Computed values

The (Ga_Al–Li_Al) defect complex in wurtzite AlN was studied in DFT-HSE06, where its E_bind (Ga_Al (q = 0) + Li_Al (q = +1) → (Ga_Al-Li_Al) (q = +1), positive = bound) equals 0.00 eV, its E_bind (Ga_Al (q = 0) + Li_Al (q = 0) → (Ga_Al-Li_Al) (q = 0), positive = bound) equals 0.02 eV, its E_bind (Ga_Al (q = 0) + Li_Al (q = -1) → (Ga_Al-Li_Al) (q = -1), positive = bound) equals 0.00 eV and its E_bind (Ga_Al (q = 0) + Li_Al (q = -2) → (Ga_Al-Li_Al) (q = -2), positive = bound) equals -0.01 eV. The (Li_Mg–v_Mg) defect complex in MgO [Fm-3m] was studied in DFT-HSE06 (remark: the host may rearrange around Li_Mg–v_Mg(+1)), where its E_bind (Li_Mg (q = 0) + v_Mg (q = +1) → (Li_Mg-v_Mg) (q = +1), positive = bound) equals 1.16 eV. Nb on W's site next to a vacancy of W in 2H-WSe2 [P63/mmc] was studied in DFT-r2SCAN, where its E_bind (Nb_W (q = -1) + v_W (q = 0) → (Nb_W-v_W) (q = -1), positive = bound) equals 0.22 eV, its E_bind (Nb_W (q = -1) + v_W (q = -1) → (Nb_W-v_W) (q = -2), positive = bound) equals -0.14 eV and its E_bind (Nb_W (q = -1) + v_W (q = -2) → (Nb_W-v_W) (q = -3), positive = bound) equals -0.49 eV. Within DFT-HSE06, the (Al_Hf–Sr_Hf) defect complex in ferroelectric orthorhombic HfO2 (remark: the host may rearrange around Al_Hf–Sr_Hf(0)) is found to have an E_bind (Al_Hf (q = 0) + Sr_Hf (q = 0) → (Al_Hf-Sr_Hf) (q = 0), positive = bound) of 1.26 eV. The (v_O–v_Si) defect complex in N2OSi2 [Cmc21] was studied in DFT-HSE06 (remark: v_O–v_Si(-3) may not be converged; v_Si(-3) may not be converged; v_Si can rearrange into a lower defect), where its E_bind (v_O (q = 0) + v_Si (q = -3) → (v_O-v_Si) (q = -3), positive = bound) equals 2.57 eV. The (F_O–Mg_Hf) defect complex in ordered Hf0.5Zr0.5O2 [Pc] (chemically ordered alloy) was studied in DFT-HSE06 (remark: the host may rearrange around F_O–Mg_Hf(+1); the host may rearrange around Mg_Hf(0)), where its E_bind (F_O (q = +1) + Mg_Hf (q = 0) → (F_O-Mg_Hf) (q = +1), positive = bound) equals 1.28 eV. Within DFT-HSE06, the (Be_Ga–v_Ga) defect complex in CuAu-type In0.5Ga0.5As (chemically ordered alloy) (remark: Be_Ga–v_Ga(0) can rearrange into a lower defect; the host may rearrange around Be_Ga–v_Ga(0); Be_Ga–v_Ga can rearrange into a lower defect; v_Ga can rearrange into a lower defect) is found to have an E_bind (Be_Ga (q = -1) + v_Ga (q = -1) + 2 h⁺ → (Be_Ga-v_Ga) (q = 0), positive = bound) of 0.28 eV. Within DFT-HSE06, the (B_Be–H_i) defect complex in wurtzite BeO [P63mc] (remark: B_Be–H_i(-4) may not be converged) is found to have an E_bind (B_Be (q = -3) + H_i (q = -1) → (B_Be-H_i) (q = -4), positive = bound) of 0.69 eV. The (N_Si–N_Si) defect complex in Si-I was studied in DFT-r2SCAN, where its E_bind (N_Si (q = 0) + N_Si (q = 0) → (N_Si-N_Si) (q = 0), positive = bound) equals 2.49 eV. The (S_Ge–Si_Ge) defect complex in alpha-Ge was studied in DFT-HSE06, where its E_bind (S_Ge (q = +2) + Si_Ge (q = 0) → (S_Ge-Si_Ge) (q = +2), positive = bound) equals -0.05 eV, its E_bind (S_Ge (q = +1) + Si_Ge (q = 0) → (S_Ge-Si_Ge) (q = +1), positive = bound) equals 0.01 eV and its E_bind (S_Ge (q = 0) + Si_Ge (q = 0) → (S_Ge-Si_Ge) (q = 0), positive = bound) equals 0.05 eV. Hf on In's site next to Si on Ga's site in InGaZnO4 [P2/m] (an ordered alloy) was studied in PBE0, where its E_bind (Hf_In (q = +1) + Si_Ga (q = +1) → (Hf_In-Si_Ga) (q = +2), positive = bound) equals -0.13 eV. Within DFT-HSE06, the (v_C–v_Si) defect complex in zinc-blende CSi (remark: v_Si can rearrange into a lower defect) is found to have an E_bind (Fermi energy at mid-gap, positive = bound) of 2.96 eV, an E_bind (Fermi energy at the conduction band edge, positive = bound) of 3.57 eV and an E_bind (neutral pair from neutral constituents, positive = bound) of 4.29 eV. Within DFT-r2SCAN, the (Hf_Si–v_Si) defect complex in beta-N4Si3 (remark: Hf_Si–v_Si(-4) may not be converged; Hf_Si–v_Si can rearrange into a lower defect; v_Si(-4) may not be converged; v_Si can rearrange into a lower defect) is found to have an E_bind (Hf_Si (q = 0) + v_Si (q = -4) → (Hf_Si-v_Si) (q = -4), positive = bound) of 2.29 eV. Within DFT-HSE06, the (Al_Si–N_O) defect complex in O4SiZr [I41/amd] (remark: Al_Si–N_O(+6) has rearranged away from the named sites; Al_Si–N_O(+6) may not be converged; N_O(+5) can rearrange into a lower defect; N_O(+5) may not be converged; the host may rearrange around N_O(+5)) is found to have an E_bind (Fermi energy at the valence band edge, positive = bound) of 5.52 eV. The (In_Zn–v_Se) defect complex in zinc-blende SeZn was studied in DFT-HSE06, where its E_bind (In_Zn (q = +1) + v_Se (q = +2) → (In_Zn-v_Se) (q = +3), positive = bound) equals -1.16 eV, its E_bind (In_Zn (q = +1) + v_Se (q = 0) → (In_Zn-v_Se) (q = +1), positive = bound) equals 1.04 eV and its E_bind (In_Zn (q = +1) + v_Se (q = 0) + 2 e⁻ → (In_Zn-v_Se) (q = -1), positive = bound) equals 1.80 eV. Within PBE0, the (F_O–N_O) defect complex in rhombohedral AlLaO3 [R-3c] (remark: the host may rearrange around F_O–N_O(+3); the host may rearrange around N_O(+2)) is found to have an E_bind (F_O (q = +1) + N_O (q = +2) → (F_O-N_O) (q = +3), positive = bound) of -0.17 eV. The (In_Ga–In_Ga) defect complex in beta-Ga2O3 was studied in DFT-HSE06, where its E_bind (In_Ga (q = 0) + In_Ga (q = 0) → (In_Ga-In_Ga) (q = 0), positive = bound) equals 0.01 eV. Within DFT-r2SCAN, the (Cl_O–Si_Al) defect complex in α-Al2O3 (remark: some electrons of Si_Al(-2) may be the host's own) is found to have an E_bind (Cl_O (q = +1) + Si_Al (q = -2) → (Cl_O-Si_Al) (q = -1), positive = bound) of 2.02 eV. Within DFT-HSE06, Al on Sn's site next to In on Sn's site in rutile SnO2 [P42/mnm] is found to have an E_bind (Al_Sn (q = 0) + In_Sn (q = 0) → (Al_Sn-In_Sn) (q = 0), positive = bound) of 0.61 eV, an E_bind (Al_Sn (q = 0) + In_Sn (q = -1) → (Al_Sn-In_Sn) (q = -1), positive = bound) of 0.34 eV and an E_bind (Al_Sn (q = -1) + In_Sn (q = -1) → (Al_Sn-In_Sn) (q = -2), positive = bound) of -0.33 eV. Within DFT-HSE06, the (Ag_Zn–Li_i) defect complex in wurtzite OZn [P63mc] is found to have an E_bind (Fermi energy at the valence band edge, positive = bound) of 0.03 eV, an E_bind (Fermi energy at mid-gap, positive = bound) of 0.83 eV, an E_bind (Fermi energy at the conduction band edge, positive = bound) of 0.83 eV and an E_bind (neutral pair from neutral constituents, positive = bound) of 2.23 eV. Within DFT-HSE06, the (As_Ga–N_As) defect complex in cubic AsGa is found to have an E_bind (Fermi energy at the valence band edge, positive = bound) of -0.32 eV, an E_bind (Fermi energy at mid-gap, positive = bound) of 0.84 eV, an E_bind (Fermi energy at the conduction band edge, positive = bound) of 1.02 eV and an E_bind (neutral pair from neutral constituents, positive = bound) of 1.02 eV. Ge on Ga's site next to S on N's site in wurtzite GaN [P63mc] was studied in DFT-HSE06, where its E_bind (Fermi energy at the valence band edge, positive = bound) equals -0.75 eV, its E_bind (Fermi energy at mid-gap, positive = bound) equals -0.75 eV, its E_bind (Fermi energy at the conduction band edge, positive = bound) equals -0.75 eV and its E_bind (neutral pair from neutral constituents, positive = bound) equals -0.75 eV. Within DFT-r2SCAN, the (F_O–v_La) defect complex in hexagonal La2O3 [P-3m1] (remark: the host may rearrange around F_O–v_La(+1); F_O–v_La can rearrange into a lower defect; the host may rearrange around v_La(0)) is found to have an E_bind (F_O (q = +1) + v_La (q = 0) → (F_O-v_La) (q = +1), positive = bound) of 0.35 eV. Within DFT-r2SCAN, the (Mg_B–H_i) defect complex in h-BN is found to have an E_bind (Mg_B (q = 0) + H_i (q = +1) → (Mg_B-H_i) (q = +1), positive = bound) of 2.36 eV, an E_bind (Mg_B (q = -1) + H_i (q = +1) → (Mg_B-H_i) (q = 0), positive = bound) of 3.47 eV and an E_bind (Mg_B (q = -1) + H_i (q = -1) → (Mg_B-H_i) (q = -2), positive = bound) of -0.29 eV.